With DFT (r2SCAN), we obtain for TiTa2V2B6 (Cmmm) a boron 2p occupation number per atom of 2.6 and an occupied B 2p band centre relative to EF of -4.96 eV.
Calculations on RaTiO3 (Pm-3m) with DFT (r2SCAN) yield a formation energy per atom of -3.26 eV per atom.
Calculations on NiGaO3 (P-1) with hybrid DFT (HSE06) yield a largest sphere-integrated Ni moment magnitude of 0.91 μ_B and a largest sphere-integrated O moment magnitude of 0.10 μ_B.
With DFT (r2SCAN), we obtain for Sc2Pt4AlGe (Amm2) an interband ε2 at 0.5 eV of 27, an interband ε2 at 0.75 eV of 18, an interband ε2 at 1 eV of 14, an interband ε2 at 1.25 eV of 17, an interband ε2 at 1.5 eV of 21 and an interband ε2 at 2 eV of 21.
With DFT (r2SCAN), we obtain for ZrRh2Cu (P4/mmm) a bulk elastic modulus of 200 GPa.
With r2SCAN+rVV10, we obtain for Cs2CuCmCl6 (Fm-3m) an electron DOS effective mass of 24 mₑ, a Nc at 300 K of 2.9e+21 cm^-3, an energy separation to the next conduction band of the same spin of 0.15 eV, a hole effective mass of 2.9 mₑ, a valence band DOS mass of 14 mₑ and an effective density of states for holes at T = 300 K of 1.3e+21 cm^-3.
Calculations on Sr3Pd4Si4 (Immm) with DFT (r2SCAN) yield a shear modulus μ of 38.5 GPa, a Young's modulus (Y) of 100 GPa, a Poisson coefficient of 0.31, a density ρ of 5.77 g/cc, a K of 84.6 GPa and an AU of 0.12.
Calculations on La2NiPt3P4 (P-4m2) with DFT (r2SCAN) yield a V/N of 17.5 Å³ per atom.
Calculations on CsInSb (C2/m) with r2SCAN+rVV10 yield a shear modulus μ of 14.7 GPa, a Young's modulus (Y) of 36.4 GPa, a Poisson coefficient of 0.24, a density ρ of 5.47 g/cc, a K of 22.0 GPa and an AU of 1.1.
With r2SCAN+U+rVV10, we obtain for SrFe2I8 (C2/m) a net magnetic moment μ of 0.00 μB per atom.
With DFT (r2SCAN), we obtain for ZrGe2O6 (P-31m) a bulk elastic modulus of 236 GPa.
With DFT (r2SCAN), we obtain for Ca2MgIrO6 (P21/c) an electron band mass of 1.30 mₑ.
With r2SCAN+rVV10, we obtain for C13H14O4 (P-1) a single-crystal elastic constant C44 of 5.2 GPa, a single-crystal elastic constant C55 of 4.4 GPa, a single-crystal elastic constant C66 of 9.5 GPa, a single-crystal elastic constant C14 of 1.2 GPa, a single-crystal elastic constant C15 of 1.5 GPa and a single-crystal elastic constant C16 of -1.4 GPa.
With r2SCAN+U+rVV10, we obtain for Ti3TeI4Br3 (P3m1) a theoretical VBM–CBM gap of 1.35 eV.
With DFT (r2SCAN), we obtain for the 193Ir Mössbauer spectrum of FeIr3 (I4/mmm) a mean IS (vs. metallic Ir) of 0.32 mm/s.
Calculations on Ti2Pt2GaBi (I-42d) with r2SCAN + spin-orbit coupling yield an energy separation of the spin-split valence bands of 0.00 meV and a conduction band spin-splitting energy of 0.00 meV.